Simulation summary

| formula | symmetry | case | functional | result |
|---|---|---|---|---|
| Ca2SnSe2S | Imm2 | +0.75% biaxial strain in the (001) plane | MACE-MPA-0 (machine-learned potential) | energy relative to the unstrained structure 0.814 meV/atom; mean biaxial stress (tension positive) 0.651 GPa |
| HfSeH2 | R3m | -2.25% biaxial strain in the (0001) plane, other dimensions held | MACE-MPA-0 (machine-learned potential) | energy relative to the unstrained structure 9.044 meV/atom; mean biaxial stress (tension positive) -5.545 GPa |
| NbRhGe | F4̄3m, cubic | +1% strain applied along the [110] axis | MACE-MPA-0 (machine-learned potential) | energy relative to the unstrained structure 1.001 meV/atom; applied uniaxial stress (σ > 0 for tension) 1.775 GPa |
| ordered Zn₂Se₀.₅S₀.₅Po | I4̄, tetragonal | +3% strain applied along the [110] axis | r²SCAN | energy relative to the unstrained structure 4.539 meV/atom; applied uniaxial stress (σ > 0 for tension) 1.846 GPa |
| ZrGeO4 | Cmmm | -2.25% uniaxial strain along [100] | r²SCAN | energy relative to the unstrained structure 6.730 meV/atom; applied uniaxial stress (σ > 0 for tension) -8.245 GPa |
| ordered ZnS₀.₄Se₀.₂Te₀.₄ | Cm, monoclinic | ε_biax = -1% in the (001) plane | GGA-PBEsol | energy relative to the unstrained structure 1.414 meV/atom; mean biaxial stress (tension positive) -0.991 GPa |
| monoclinic ZrO2 | P21/c | -3.6% uniaxial strain along [010] | rigid-ion Morse (force field) | energy relative to the unstrained structure 8.359 meV/atom; applied uniaxial stress (σ > 0 for tension) -7.098 GPa |
| Bi₂SiO₅ | Cmc2₁, orthorhombic | strained +3.6% in shear between [001] and [010] | GGA-PBEsol | energy relative to the unstrained structure 2.876 meV/atom; shear stress τ 1.849 GPa |
| ordered In₀.₂₅Ga₀.₇₅P₀.₅Sb₀.₅ | R3m, rhombohedral | strained +1.5% in shear between [112̄0] and [11̄00] | SOGGA | energy relative to the unstrained structure 0.607 meV/atom; shear stress τ 0.517 GPa |
| D019 Fe₃Ga | - | +1.6% biaxial strain parallel to (101̄0), zero out-of-plane strain | PET-OMat-S (machine-learned potential) | energy relative to the unstrained structure 5.086 meV/atom; mean biaxial stress (tension positive) 4.073 GPa |
| rock-salt AgCl | Fm3̄m, cubic | uniaxial [111] strain of +1.6%, laterally clamped | GGA-PBEsol | energy relative to the unstrained structure 1.020 meV/atom; applied uniaxial stress (σ > 0 for tension) 0.992 GPa |
| LuAgSSe | R-3m | +1.5% biaxial strain in the (11-20) plane | r2SCAN+D3(BJ) | energy relative to the unstrained structure 1.931 meV/atom; mean biaxial stress (tension positive) 0.928 GPa |